HSE06 predicts that triclinic NpKH2Cl8 (space group P-1, No. 2) has a theoretical band gap of 2.62 eV.

r²SCAN predicts that cubic AlCuScY (space group F-43m, No. 216) has a theoretical band gap of 0.00 eV.

r²SCAN predicts that orthorhombic RhNbAs2 (space group Pnma, No. 62) has a theoretical band gap of 0.00 eV.

r²SCAN predicts that hexagonal Sn3La5Sr (space group P6_3/mcm, No. 193) has a theoretical band gap of 0.00 eV.

r²SCAN gives orthorhombic AlCu2Y6 (space group Immm, No. 71) a theoretical band gap of 0.00 eV.

HSE06 predicts that monoclinic PuCsH2F6 (space group C2/c, No. 15) has a theoretical band gap of 3.65 eV.

HSE06 predicts that triclinic PbFe2P4O14 (space group P-1, No. 2) has a theoretical band gap of 3.73 eV.

r²SCAN predicts that monoclinic Ir3BiBa4O12 (space group C2/m, No. 12) has a theoretical band gap of 0.00 eV.

HSE06 gives monoclinic Cd[B(OH)4]2·2H2O (space group P2/c, No. 13) a theoretical band gap of 6.50 eV.

HSE06 gives monoclinic HfTl2Cl4F2 (space group C2/m, No. 12) a theoretical band gap of 4.95 eV.

HSE06 gives triclinic H3SBF4 (space group P-1, No. 2) a theoretical band gap of 8.93 eV.

HSE06 gives Ge(SH)2S (space group Imm2) a theoretical band gap of 2.32 eV.

HSE06 gives rhombohedral RuRbF6 (space group R-3m, No. 166) a theoretical band gap of 3.93 eV.

r²SCAN predicts that orthorhombic Sn8RuLa4 (space group Pmm2, No. 25) has a theoretical band gap of 0.00 eV.

HSE06 predicts that orthorhombic Ca3TeO4Br2 (space group Amm2, No. 38) has a theoretical band gap of 4.69 eV.

r2SCAN+U gives orthorhombic CrMgBO4 (space group Pnma, No. 62) a theoretical band gap of 3.66 eV.